At the DFT (r2SCAN) level, AgInTeS (#24) (+1% uniaxial strain along [100]) shows an a-axis lattice constant of 6.143 Å, a b-axis length of 6.298 Å, a lattice constant c of 11.99 Å, a D_calc of 5.476 g/cc, an average nearest-neighbour interatomic distance of 2.602 Å and a minimum first-shell distance around Te of 2.777 Å.
At the SOGGA level, L12 VCo3 (+2% biaxial strain in the (111) plane) shows a N(E) within ~0.2 eV of EF of 0.924 states/eV per atom, a mean Fermi speed of 2.628 10⁵ m/s, an energy difference ΔE with respect to the unstrained lattice of 15.89 meV/atom and a ⟨σ∥⟩ (tension positive) of 11.79 GPa.
According to MACE-MPA-0 (machine-learned potential), LaYAl2O6 (Pmma) (Pmma order with 33% unlike pairs) has a formation energy per atom of -3.4 eV/atom.
At the r²SCAN+D3(BJ) level, C3H3N3S3 (#2) (at 1 GPa) shows a lowest zone-centre optic mode frequency (negative when imaginary) of 24.45 cm-1.